DFT results

compound; case; functional; remark; result
amorphous InGaZnO4; "Ga atom (bonded to 4 O; 2.51 Å from the defect) at interstitial H (charge -1; as a hydroxyl; nearest metals Zn at 2.4 Å, Zn at 2.5 Å, Ga at 2.5 Å, Ga at 2.5 Å and In at 2.8 Å)"; r2SCAN; "such values missed their lab check; a learned potential made the glass; metals trap two of the electrons, and in HSE06 such forms are almost never as stable as charge +1"; "gallium-71 quadrupolar coupling C_Q 12.1 MHz; quadrupolar asymmetry parameter η_Q 0.44"
glassy Ga2O3; "Ga atom (bonded to 4 O; 2.46 Å from the defect) at interstitial H (charge +1; as a hydroxyl; nearest metals Ga at 2.4 Å, Ga at 2.5 Å, Ga at 2.8 Å, Ga at 3.3 Å and Ga at 3.3 Å)"; HSE06 on r2SCAN geometries; "such values missed their lab check; a learned potential made the glass; includes a lasting rearrangement of the glass"; gallium-71 quadrupolar coupling C_Q -28.7 MHz
amorphous phase of In-Ga-Zn-O with 2:1:1 cation stoichiometry; Ga atom (bonded to 4 O at 1.84 to 1.87 Å), no defects, quench #7; r2SCAN; "such values missed their lab check; a learned potential made the glass"; "gallium-71 quadrupolar coupling C_Q 6.1 MHz; quadrupolar asymmetry parameter η_Q 0.56"
amorphous phase of In-Ga-Zn-O with 3:1:2 cation stoichiometry; "Ga atom (bonded to 5 O; 3.32 Å from the defect) at interstitial H (charge -1; as H on metal; nearest metals Zn at 1.8 Å, In at 1.9 Å, Zn at 2.5 Å, In at 2.7 Å and Ga at 3.3 Å)"; LAK on r2SCAN geometries; "such values missed their lab check; a learned potential made the glass; usually not the lowest form at this charge; includes a lasting rearrangement of the glass"; gallium-71 quadrupolar coupling C_Q -26.0 MHz